DFT results

1. gaseous BMe3(OMe2)⁺, doublet, cation of: (dimethyl ether)trimethylboron: ωB97X-D3(BJ) ZPE 5.354 eV
2. gaseous VH(vinyl)3, name: hydridotrivinylvanadium: ωB97X-D3(BJ) ZPE 3.560 eV
3. gaseous SbCl2(NEt2)⁺, doublet, cation of: dichloro(diethylamido)antimony: ωB97X-D3(BJ) (remark: the ion is at best metastable) ZPE 3.853 eV
4. gaseous SeH(OSiMe3)⁺, doublet, cation of: hydrido(trimethylsiloxo)selenium: ωB97X-D3(BJ) ZPE 3.374 eV